{"formula": "TaRhCu", "sg": "Cmcm", "xc": "r²SCAN", "bulk modulus [GPa]": 224}
{"formula": "Sc6Mn3Ni7Ga2", "sg": "C2/m", "xc": "r²SCAN", "bulk modulus [GPa]": 119}
{"formula": "Li4Fe4CoAs5", "sg": "P4/n", "xc": "r²SCAN", "bulk modulus [GPa]": 44}
{"formula": "Sr4TiV3O12", "sg": "Im-3m", "xc": "r²SCAN", "bulk modulus [GPa]": 195}
{"formula": "VMn4B3", "sg": "I4/mcm", "xc": "r²SCAN", "bulk modulus [GPa]": 211}
{"formula": "NiSiBO4", "sg": "I-4", "xc": "r2SCAN+U", "bulk modulus [GPa]": 136}
{"formula": "Mn3Hg", "sg": "P-4m2", "xc": "r²SCAN", "bulk modulus [GPa]": 81}
{"formula": "Nb4Mn2Ge", "sg": "Cmmm", "xc": "r²SCAN", "bulk modulus [GPa]": 154}
{"formula": "MgMn3Al2Ge2", "sg": "P-4m2", "xc": "r²SCAN", "bulk modulus [GPa]": 71}
{"formula": "La2BeAlGeSi", "sg": "P63mc", "xc": "r²SCAN", "bulk modulus [GPa]": 81}
{"formula": "K2Sr6CrTi4Os3O24", "sg": "R-3m", "xc": "r2SCAN+U", "bulk modulus [GPa]": 188}
{"formula": "TcCo2B", "sg": "Cmcm", "xc": "r²SCAN", "bulk modulus [GPa]": 235}
{"formula": "Fe3AlO6", "sg": "R3", "xc": "r²SCAN", "bulk modulus [GPa]": 221}
{"formula": "Cu2P2O7", "sg": "C2/c", "xc": "r2SCAN+rVV10", "bulk modulus [GPa]": 75}
{"formula": "Li2Y2Ge2Mo9O24", "sg": "P3m1", "xc": "r2SCAN+rVV10", "bulk modulus [GPa]": 152}
{"formula": "YIrTe", "sg": "F-43m", "xc": "r2SCAN+rVV10", "bulk modulus [GPa]": 119}